Computed values

LC-ωPBE run on NaLiBe2P2 [P-3m1] finished: calculated electronic band gap = 6.67 eV
DFT-PBEsol run on HfRh4Zn2Al [P4/mmm] finished: electronic DOS in a window of about ±0.2 eV centered on the Fermi energy = 0.215 states/eV per atom, G_Hill = 91.37 GPa, Young's modulus (Voigt–Reuss–Hill average) = 238.8 GPa, elastic stiffness constant C11 = 329.2 GPa, elastic stiffness constant C12 = 118.2 GPa, elastic stiffness constant C13 = 166.1 GPa
DD-r2SCANH+SOC run on K2TaNbO6 [Imm2], -2% biaxial strain in the (010) plane (remark: doubtful: the cell's symmetry or starting geometry may have kept it from a lower structure) finished: calculated lowest direct bandgap = 3.688 eV
DFT (LDA) run on ordered Zr0.25Ti0.75S2 [R-3m] finished: ΔEf = -1.50 eV/atom
DFT-r2SCAN run on NbWAl [Imma] finished: electron-phonon coupling strength λ = 0.550, electronic MFP λe (T = 300 K) = 3.591 nm
rev-vdW-DF2 run on epsilon-indium monoselenide, -3% axial strain in the [0001] direction finished: energy difference ΔE with respect to the unstrained lattice = 2.517 meV atom⁻¹, uniaxial stress (tension positive) = -0.900 GPa
DFT (LDA) run on ordered PbGe0.4Si0.6 [R3m] finished: average volume per atom = 27.2 Å3/atom
vdW-DF3-opt1 run on tin diselenide [R-3m] (remark: without LO-TO splitting) finished: ω_max(Γ) = 241 1/cm
r2SCAN+D3(BJ) run on Zn3Ga3Te2SeI3 [P31m], using the Hg3Ga3Te2SeI3 cell parameters (remark: without LO-TO splitting) finished: ω_max(Γ) = 280 1/cm
DFT-r2SCAN run on RbSc2Cl7 [Cmmm], -1.5% (001) biaxial strain finished: energy difference ΔE with respect to the unstrained lattice = 3.945 meV atom⁻¹, ⟨σ∥⟩ (tension positive) = -1.649 GPa
LC-ωPBE run on AuIn3As2Te2 [P-4m2] finished: calculated electronic band gap = 4.29 eV
DD-r2SCANH run on bismuth oxyselenide [I4/mmm], under an applied pressure of 5 GPa finished: calculated lowest direct bandgap = 2.283 eV